Computed values

| Compound | Symmetry | Case | Functional | Result | experiment |
|---|---|---|---|---|---|
| Pb16Ti15GeO48 | I4/mmm | - | r2SCANh | calculated bandgap 2.58 eV | - |
| Ca₂InN | #63 | - | DFT-LDA | shear modulus of elasticity 36 GPa; Young's modulus 89 GPa | - |
| Sc₃IrO | #63 | - | r2SCAN meta-GGA | heat of formation -1.78 eV per atom | - |
| C₆H₈N₄ | #33 | - | r2SCAN meta-GGA | density 1.46 g/cm^3; energy relative to competing phases 160 meV per atom; cohesion energy 4.69 eV per atom | - |
| AlIr₂O₆ | #136 | (103)-oriented surface | r2SCAN meta-GGA | E_vac − EF 5.94 eV | - |
| Zr₅Hg₃ | #140 | (112)-oriented surface | r2SCAN meta-GGA | specific surface energy 1.55 J/m^2 | - |
| sulvanite-type Cu₃VTe₄ | - | - | HSE06 with spin-orbit coupling where it matters, averaged at 300 K, over all directions | average effective mass of holes with the HSE06 hybrid functional 0.47 m_0 | - |
| Sr₂CaP₄ | #43 | - | r2SCAN meta-GGA | total magnetic moment per atom 0.00 μB per atom | - |
| La₆CoO₁₂ | #148 | - | r2SCAN+rVV10 | calculated bandgap 0.21 eV | - |
| NaGaTe₂ | #140 | (110)-oriented surface | r2SCAN meta-GGA | specific surface energy 0.17 J/m^2 | - |
| LiRhGe₄ | #140 | - | r2SCAN+rVV10 | atomic volume 15.7 A^3/atom | - |
| Zn₂GaV₃O₁₁ | #2 | - | r2SCAN meta-GGA | density 4.31 g/cm^3; energy relative to competing phases 2 meV per atom; cohesion energy 5.28 eV per atom | - |
| marcasite-type FeP₂ | - | - | DD-r2SCANH | calculated bandgap 1.10 eV | band gap 0.4 eV (C18) |
| AlPO4 | Cmcm | - | r2SCAN+rVV10 | heat of formation -2.86 eV per atom | AlPO4 (phase not stated): formation enthalpy -2.9949 eV/atom (single crystal, 298 K) |
| Ba₆Hf₅S₁₆ | #139 | - | r2SCAN+rVV10 | density 5.42 g/cm^3; energy relative to competing phases 17 meV per atom; cohesion energy 5.73 eV per atom | - |
| Nd₅Pd₂Bi | #140 | - | r2SCAN meta-GGA | atomic volume 28.7 A^3/atom | - |